Calculated properties

Compound  Symmetry  System  Method  Remark  Result
Li2GeO3  Cmc21  (110) surface, 4.8 Å film  DFT (PBEsol)  -  ionisation energy 5.95 eV
MoSiC2  R3m, No. 160  -  DFT (PBE)  -  average DOS within approximately ±0.2 eV of the Fermi level 0.397 states/eV per atom; ⟨vF⟩ 3.009 10⁵ m/s
W2MoCrN4  P-3m1, No. 164  Ni(Cr) defect, 1 in 4  DFT (PBEsol)  doubtful  substitution energy E_sub 1.24 eV
GeC3  P-4m2  neutral Li interstitial, 32-atom cell  DFT (PBEsol)  -  maximum host-atom displacement 0.083 angstrom
Nb2W2Mo  Cm, No. 8  Zr(Nb) defect (8-fold site), 25% Zr  vdW-DF-C09  -  average DOS within approximately ±0.4 eV of the Fermi level 0.701 states/eV per atom
TaNbC2  P-6m2, No. 187  -  DFT (PBE)  -  average DOS within approximately ±0.2 eV of the Fermi level 0.409 states/eV per atom; ⟨vF⟩ 6.457 10⁵ m/s
In2GaAlO6  P-6m2, No. 187  -  hybrid DFT (HSE06)  -  computed maximum gap around the Fermi energy 3.528 eV; computed E_gap (HOMO-LUMO) 3.528 eV
InGaS2  P3m1  -  PBE+D3(BJ)  -  lattice parameter a 3.725 angstrom; c lattice constant 15.77 angstrom; ρ 4.357 g cm⁻³; average distance from each atom to its closest neighbor 2.442 angstrom; mean layer spacing 7.885 angstrom